First-principles data

Within HSE06 ΔSCF, an O atom (bonded to 1 Zn at 1.95 Å and 2 Hf at 2.09 to 2.16 Å; 3.1 Å from the defect's centre; 0.2 Å into the amorphous HfO2 from the interface) at interstitial O (charge -2; 0.8 Å into the amorphous In3GaZn2O8 from the interface) in a stack of a-HfO2-coated a-In3GaZn2O8 (remark: atoms' shifts narrowly missed their lab check; one small model of the interface; includes a wider rearrangement of the stack) is found to have an O 1s binding energy shift with respect to the same atom without the defect of -0.26 eV.
Within LAK ΔSCF on r2SCAN geometries, an O atom (neighbours In at 2.00 Å (which has 4 O), In at 2.08 Å (6 O), In at 2.14 Å (4 O); 3.24 Å from the defect) at an O vacancy holding one H (charge -1; as H on metal; the missing O was bonded to 3 In and 1 Zn; nearest metals Zn at 1.7 Å, In at 1.9 Å, In at 2.0 Å, In at 2.4 Å and Ga at 3.7 Å) in amorphous In-Ga-Zn oxide (In:Ga:Zn = 2:1:1) (remark: not checked against measurements; a learned potential made the glass; it may ionize in a larger cell; metals trap two of the electrons, and in HSE06 such forms are almost never as stable as charge +1; without the cell's charged background, about 0.2 eV higher per unit of positive charge) is found to have an O 1s BE shift vs. mean O BE of the defect-free film of -1.02 eV.
Within r2SCAN ΔSCF on r2SCAN+rVV10 geometries, an O atom (in CHO2; bonded to C, and to Si of the surface) of the adsorbed product of the step NH2* + HCOOH → O2CH* + NH3 on Si3N4(10-10) (β phase, NH2: 4.5 nm⁻², NH: 4.5 nm⁻²) (coverage 0.76 per nm²) (remark: not checked against measurements; the product may have lower forms) is found to have a chemical shift ΔEb of the oxygen 1s binding energy relative to oxygen bonded to carbon in HCOOH vapour of -1.66 eV, a ΔBE_initial(O 1s) vs. O bonded to C in HCOOH(g) of 0.18 eV and an electronic relaxation part of the oxygen 1s XPS shift, referenced to O attached to C in HCOOH vapour of -1.84 eV.
An O atom (bonded to 2 Ga at 1.88 to 1.89 Å, 1 Zn at 2.04 Å and 1 In at 2.21 Å; 2.6 Å from the defect's centre; 2.2 Å into the amorphous InGaZnO4 from the interface) at an O vacancy with added F (charge +1; 4.0 Å into the amorphous InGaZnO4 from the interface) in a stack of simulation model 2 of a non-crystalline SiO2 layer over non-crystalline InGaZnO4 was studied in PBEsol ΔSCF on HSE06 geometries (remark: atoms' shifts narrowly missed their lab check; one small model of the interface; includes a wider rearrangement of the stack; atoms move off their sites), where its O 1s binding energy shift relative to the average inside the defect-free amorphous InGaZnO4 equals 0.99 eV, its initial-state contribution to the O 1s core-level shift relative to the mean line position inside defect-free amorphous InGaZnO4 equals 0.72 eV and its screening contribution to the O 1s binding-energy shift with respect to the average inside the a-InGaZnO4 without the defect equals 0.27 eV.
Within HSE06 ΔSCF on r2SCAN geometries, an O atom (of a hydroxyl; neighbours Zn at 1.92 Å (which has 4 O), In at 2.14 Å (4 O); H at 0.984 Å; 0.98 Å from the defect) at interstitial H (charge -1; as a hydroxyl; nearest metals Zn at 2.4 Å, Zn at 2.4 Å, In at 2.6 Å, In at 2.7 Å and Zn at 2.7 Å) in amorphous oxide of In and Zn in the atomic ratio 1:2 (remark: a learned potential made the glass; it may ionize in a larger cell; metals trap two of the electrons, and in HSE06 such forms are almost never as stable as charge +1; includes a lasting rearrangement of the glass; without the cell's charged background, about 0.2 eV higher per unit of positive charge) is found to have an O 1s BE shift vs. mean O BE of the defect-free film of 1.37 eV.
Within HSE06 ΔSCF on r2SCAN geometries, an O atom (neighbours Zn at 1.89 Å (which has 4 O), Zn at 1.95 Å (5 O), Zn at 2.05 Å (3 O), In at 2.11 Å (4 O); 2.52 Å from the defect) at an O vacancy holding one H (charge +1; as H on metal; the missing O was bonded to 2 In and 2 Zn; nearest metals Zn at 1.9 Å, In at 2.0 Å, Zn at 2.3 Å, In at 2.4 Å and Ga at 3.4 Å) in a-InGaZnO4 (cooling rate 3 K/ps) (remark: not checked against measurements; a learned potential made the glass; without the cell's charged background, about 0.2 eV higher per unit of positive charge) is found to have an O 1s BE shift vs. mean O BE of the defect-free film of 0.17 eV.
An O atom (of a hydroxyl; neighbours Zn at 2.02 Å (which has 4 O), In at 2.19 Å (5 O), In at 2.35 Å (6 O); H at 0.988 Å; 0.99 Å from the defect) at two interstitial H from a split H2 (charge 0; as one H on metal and a hydroxyl; the metals nearest to either H are In at 1.8 Å, Zn at 2.3 Å, In at 2.6 Å, In at 2.8 Å and In at 3.2 Å) in amorphous oxide of In and Zn in the atomic ratio 5:1 was studied in HSE06 ΔSCF on r2SCAN geometries (remark: a learned potential made the glass), where its O 1s BE shift vs. mean O BE of the defect-free film equals 1.08 eV.
The vacancy–magnesium complex (V_{O}–Mg_{Al}) in rhombohedral perovskite LaAlO3 (charge -1, atom: O with 1 Al at 1.85 Å, 1 Mg at 2.01 Å and 4 La at 2.48 to 2.84 Å, 2.0 Å from the defect) was studied in PBEsol ΔSCF on r2SCAN geometries (remark: such values missed their lab check), where its O 1s core-level binding energy shift from the defect-free crystal equals -0.46 eV.
Within PBEsol ΔSCF on r2SCAN+rVV10 geometries, an O atom (in C7H12NOZr; bonded to H and Zr; accepting 2 H bonds from O) of the adsorbed product of the step O-Zr(C5H5)(NMe2)2* + H2O → O-Zr(C5H5)(NMe2)(OH)* + HNMe2 (earlier: ZrCp(NMe2)3 binds at O-H and loses NMe2 as HNMe2) on hydroxyl-covered hexagonal La2O3(0001) bearing 10.0 OH groups per square nanometer (coverage 0.83 per nm²) (remark: not checked against measurements; one of several forms of this termination; the surface is metastable, as it has a lower form; the product may have lower forms; a little less sure, as it converged slowly) is found to have an EB(O 1s) − EB(O 1s of O bonded to 2 H in gas-phase H2O) of -5.28 eV.
Within r2SCAN ΔSCF, an O atom (neighbours Zn at 2.18 Å (which has 4 O), In at 2.21 Å (6 O), In at 2.23 Å (5 O), In at 2.28 Å (6 O)) in amorphous oxide of In and Zn in the atomic ratio 2:1 (defect-free, quenched sample 5) (remark: not checked against measurements; a learned potential made the glass) is found to have an O 1s BE shift vs. mean O BE of the defect-free film of -0.15 eV.
Within r2SCAN ΔSCF, an O atom (neighbours Zn at 2.00 Å (which has 4 O), Zn at 2.06 Å (5 O), Zn at 2.06 Å (4 O), In at 2.14 Å (5 O); 3.92 Å from the defect) at an O vacancy holding one H (charge +1; as H on metal; the missing O was bonded to 1 In and 2 Zn; nearest metals Zn at 1.9 Å, Zn at 2.0 Å, In at 2.3 Å, Zn at 2.8 Å and Zn at 3.1 Å) in amorphous indium gallium zinc oxide with an atomic ratio of In:Ga:Zn = 5:1:6 (remark: not checked against measurements; a learned potential made the glass; includes a lasting rearrangement of the glass; without the cell's charged background, about 0.2 eV higher per unit of positive charge) is found to have an O 1s BE shift vs. mean O BE of the defect-free film of -0.52 eV.
An O atom (bonded to 3 Al at 1.73 to 1.86 Å; 2.7 Å from the defect's centre; 4.4 Å into the amorphous Al2O3 from the interface) at an O vacancy with added H (charge +3; 2.6 Å into the amorphous Al2O3 from the interface) in a stack of a-Al2O3-coated a-InGaZn4O7 was studied in PBEsol ΔSCF on HSE06 geometries (remark: atoms' shifts narrowly missed their lab check; one small model of the interface; includes a wider rearrangement of the stack; atoms move off their sites; the passivant doesn't stay bonded at the defect), where its O 1s binding energy shift relative to the average inside the defect-free amorphous Al2O3 equals 0.98 eV, its initial-state contribution to the O 1s core-level shift relative to the mean line position inside defect-free amorphous Al2O3 equals 0.76 eV and its screening contribution to the O 1s binding-energy shift with respect to the average inside the a-Al2O3 without the defect equals 0.22 eV.
An O atom (bonded to 1 H at 1.01 Å, 1 Zn at 1.99 Å and 2 Hf at 2.13 to 2.66 Å; bonded to the added H; 0.4 Å into the amorphous HfO2 from the interface) at a Zn vacancy with added H (charge -1; 1.4 Å into the amorphous InGaZn4O7 from the interface) in a stack of a-HfO2-coated a-InGaZn4O7 was studied in HSE06 ΔSCF (remark: atoms' shifts narrowly missed their lab check; one small model of the interface; includes a wider rearrangement of the stack; the passivant doesn't stay bonded at the defect), where its O 1s binding energy shift relative to the average inside the defect-free amorphous HfO2 equals 1.21 eV.
An O atom (in a molecule with no bond to the surface; bonded to C and Hf; O-C 1.39 Å, O-Hf 1.90 Å) of intact adsorbed Hf(OMe)4 on Ru(0001) with 1 ML of H in fcc sites (coverage 0.99 per nm²) was studied in r2SCAN ΔSCF on r2SCAN+rVV10 geometries (remark: not checked against measurements; the hole is probably overscreened in this small cell), where its core-level O 1s binding-energy shift (relative to O bonded to C and Hf in gaseous Hf(OMe)4, after adding the adsorbate-free surface's work function) equals 0.44 eV and its final-state (screening) part of the O 1s shift (relative to O bonded to C and Hf in gaseous Hf(OMe)4, after adding the adsorbate-free surface's work function) equals -0.64 eV.
An O atom (bonded to 3 Zr at 2.11 to 2.23 Å; 4.4 Å from the defect's centre; 3.6 Å into the amorphous ZrO2 from the other interface) at an O vacancy (charge 0; 4.1 Å into the amorphous ZrO2 from the interface) in a stack of amorphous ZrO2 on amorphous Al2O3 was studied in HSE06 ΔSCF (remark: atoms' shifts narrowly missed their lab check; one small model of the interface; includes a wider rearrangement of the stack), where its O 1s binding energy shift with respect to the same atom without the defect equals 0.10 eV.
Within r2SCAN ΔSCF, the zinc–titanium complex (Zn_{Ga}–Ti_{Ga}) in beta-Ga2O3 [C2/m] (charge 0, on the Ga site with 6 O at 1.94 to 2.07 Å, atom: O with 1 Ti at 1.82 Å, 1 Ga at 1.85 Å and 1 Zn at 2.14 Å, 1.8 Å from the defect) (remark: such values missed their lab check) is found to have an O 1s binding energy shift with respect to the corresponding site in the pristine bulk of 0.12 eV, an O 1s core-level binding energy shift relative to the average over O sites in the perfect crystal of -0.10 eV, an O 1s initial-state CLS vs. the equivalent site in defect-free bulk of 0.46 eV and a core-hole screening component of the oxygen 1s XPS chemical shift vs. the same crystallographic site in the defect-free crystal of -0.34 eV.
Within LAK ΔSCF on r2SCAN geometries, an O atom (neighbours Ga at 1.77 Å (which has 4 O), Ga at 1.79 Å (4 O); 2.09 Å from the defect) at an O vacancy (charge +2; the missing O was bonded to 3 Ga; nearest metals Ga at 1.6 Å, Ga at 2.2 Å, Ga at 2.6 Å, Ga at 3.3 Å and Ga at 3.4 Å) in amorphous oxide of Ga and Zn in the atomic ratio 5:1 (remark: not checked against measurements; a learned potential made the glass; includes a lasting rearrangement of the glass; without the cell's charged background, about 0.2 eV higher per unit of positive charge) is found to have an O 1s BE shift vs. mean O BE of the defect-free film of -0.12 eV.
An O atom (neighbours Ga at 1.93 Å (which has 4 O), Zn at 1.97 Å (3 O), Zn at 1.99 Å (4 O), Zn at 2.05 Å (4 O); 2.57 Å from the defect) at an O vacancy holding one H (charge +1; as H on metal; the missing O was bonded to 2 In and 2 Zn; nearest metals Zn at 1.7 Å, In at 2.2 Å, In at 2.5 Å, Zn at 2.7 Å and Ga at 3.2 Å) in amorphous indium gallium zinc oxide with an atomic ratio of In:Ga:Zn = 1:1:2 was studied in HSE06 ΔSCF on r2SCAN geometries (remark: not checked against measurements; a learned potential made the glass; without the cell's charged background, about 0.2 eV higher per unit of positive charge), where its O 1s BE shift vs. mean O BE of the defect-free film equals 0.99 eV.
Within HSE06 ΔSCF on r2SCAN geometries, a sulfur atom occupying an oxygen lattice site in baddeleyite-type HfO2 (charge +4, on the O site with 3 Hf at 2.04 to 2.14 Å, atom: O with 1 S at 1.63 Å and 3 Hf at 2.21 to 2.40 Å, 1.6 Å from the defect) (remark: such values missed their lab check; metastable, as the same atoms form a lower defect) is found to have an O 1s binding energy shift with respect to the corresponding site in the pristine bulk of 3.44 eV and an O 1s core-level binding energy shift relative to the average over O sites in the perfect crystal of 3.18 eV.
Within r2SCAN ΔSCF on r2SCAN+rVV10 geometries, an O atom (in C2H5O; bonded to C, and to 3 Ta of the surface) of reacted EtOH (split into C2H5O (on Ta) and H (on Ta)) on bare θ-TaN(0001), ending in Ta (coverage 1.12 per nm²) (remark: not checked against measurements; the surface is metastable, as it has a lower form; other products may be lower) is found to have a core-level O 1s binding-energy shift (relative to O bonded to H and C in gaseous EtOH, after adding the adsorbate-free surface's work function) of -1.14 eV, an initial-state part of the O 1s shift (relative to O bonded to H and C in gaseous EtOH, after adding the adsorbate-free surface's work function) of 3.04 eV and a final-state (screening) part of the O 1s shift (relative to O bonded to H and C in gaseous EtOH, after adding the adsorbate-free surface's work function) of -4.18 eV.
Within LAK ΔSCF on r2SCAN geometries, an O atom (of a hydroxyl; neighbours Zn at 1.91 Å (which has 4 O), Zn at 2.03 Å (4 O), Zn at 2.19 Å (5 O); H at 1.027 Å; 1.03 Å from the defect) at interstitial H (charge -1; as a hydroxyl; nearest metals Zn at 2.2 Å, Zn at 2.4 Å, Zn at 2.5 Å, Zn at 2.6 Å and Zn at 2.7 Å) in amorphous Ga-Zn oxide (Ga:Zn = 1:2) (remark: a learned potential made the glass; metals trap two of the electrons, and in HSE06 such forms are almost never as stable as charge +1; includes a lasting rearrangement of the glass; without the cell's charged background, about 0.2 eV higher per unit of positive charge) is found to have an O 1s BE shift vs. mean O BE of the defect-free film of 0.58 eV.
Within LAK ΔSCF on r2SCAN geometries, an added O atom (bonded to 2 Ti at 2.01 to 2.20 Å and 2 Zr at 2.18 to 2.28 Å; 1.5 Å into the orthorhombic Hf0.5Zr0.5O2 from the electrode's outer plane that the polarization points away from) at interstitial O (1.5 Å into the orthorhombic Hf0.5Zr0.5O2 from the electrode's outer plane that the polarization points away from) in a stack of orthorhombic Hf0.5Zr0.5O2 between TiN(111) electrodes with 5.6 more O per nm² (remark: atoms' shifts narrowly missed their lab check; one small model of the interface; the oxide has a head-to-head domain wall; includes a wider rearrangement of the stack; atoms move off their sites; the shift's zero is unsure by a few tenths of an eV) is found to have an O 1s core-level binding energy shift, referenced to the mean line 3 to 5.5 Å from the metal in orthorhombic Hf0.5Zr0.5O2 without the defect of -1.28 eV.
Within HSE06 ΔSCF, an O atom (bonded to 2 Si at 1.68 to 1.78 Å and 1 Hf at 2.50 Å; 1.8 Å from the defect's centre; 0.3 Å into the amorphous HfSiO4 from the interface) at a Si dangling bond (backed by two Si and one O) (charge -1; 0.3 Å into the Si from the interface) in a stack of Si(001)–HfSiO4 interface (remark: atoms' shifts narrowly missed their lab check; one small model of the interface) is found to have an O 1s binding energy shift with respect to the same atom without the defect of -0.62 eV.
Within r2SCAN ΔSCF, the magnesium–gallium complex (Mg_{Ti}–Ga_{Ti}) in rutile TiO2 [P42/mnm] (charge -3, atom: O with 1 Ti at 1.79 Å, 1 Ga at 1.93 Å and 1 Mg at 2.02 Å, 1.9 Å from the defect) (remark: such values missed their lab check) is found to have an O 1s core-level binding energy shift from the defect-free crystal of -0.21 eV, an O 1s initial-state CLS vs. defect-free bulk of -0.50 eV and a final-state contribution to the O 1s core-level shift relative to the perfect crystal of 0.29 eV.